Calculated properties

DFT-PBEsol predicts that O at the B position in FeNiB (Pnma, #62) (site fraction 1/8) has an electronic density of states near the Fermi level (within about 0.4 eV) of 0.689 states/eV per atom, a spin polarization near the Fermi level of -42.49 %, a total spin magnetic moment of the cell of 18.78 μ_B and a highest spin magnetic moment among all atomic sites of 2.292 μ_B.
PET-OMAD-S+D3(BJ) (machine-learned potential) gives Si₂Ge₃C₃ (Cm, #8) an isotropic aggregate VS of 4.783 km/s and a ΘD (elastic) of 664.2 K.
DFT-PBEsol gives a neutral interstitial B atom in SrAuZn₃ (I4mm, #107) (25-atom supercell, referenced to the pure elements) a formation energy E_f of 1.63 eV.
DFT-r2SCAN gives a (010)-oriented surface of AgZnGaTe₃ (Cm, #8) (8.7 Å thick) a VBM depth below vacuum of 5.35 eV.
HISS predicts that a (100)-oriented surface of Ca₂Cu₂Sn (C2/c, #15) (14.1 Å thick) has an electronic density of states near the Fermi level (within about 0.2 eV) of 0.353 states/eV per atom.
DFT-PBEsol gives V₄Ni₂P₃ (Amm2, #38) a calculated band gap Eg of 0.00 eV.
DFT-HSE06 predicts that a (001)-oriented surface of AlNbO₄ (P2/c, #13) (9.7 Å thick) has a calculated minimum direct band gap of 4.328 eV.
DFT-r2SCAN gives neutral antisite Ni on the Cr sublattice in CrNi₂ (I4/mmm, #139) (simulation box of 27 atoms) an average outward relaxation of the first-neighbor shell around the defect of 0.013 Å and a displacement d_max of the most displaced host atom of 0.049 Å.
DFT-HSE06 gives a neutral O vacancy defect (next to 2 Ti) in Sr₄TaTi₃O₁₂ (Im3̄m, #229) (simulation box of 40 atoms) an electronic density of states near the Fermi level (within about 0.4 eV) of 0.192 states/eV per atom.
DFT-PBEsol predicts that K₂Hg₂AsSb (P3m1, #156) has a heat of formation of -0.35 eV/atom.
DFT-r2SCAN predicts that Ca at the Ag position in chalcopyrite AgInSe₂ (site fraction 1/8) has an energy of substitution of -2.48 eV.
DFT-PBEsol predicts that a neutral Ru vacancy defect in Mo₂RuNiSi₂ (R3m, #160) (simulation box of 24 atoms) has an electronic density of states near the Fermi level (within about 0.4 eV) of 0.766 states/eV per atom, a total spin magnetic moment of the cell of 0.000 μ_B and a highest spin magnetic moment among all atomic sites of 0.000 μ_B.